Task: estimate the PBE0-D3(BJ)//ωB97X-D3(BJ) result for the gas-phase oxidative addition IrCp(CO) + SiH2Cl2 → Ir(SiH2Cl)CpCl(CO) (remark: the same calculation in ωB97M-V missed its lab check on transition metals' reaction enthalpies; strong spin-orbit coupling is left out).
Answer: heat of reaction ΔH at 298 K -218.1 kJ mol⁻¹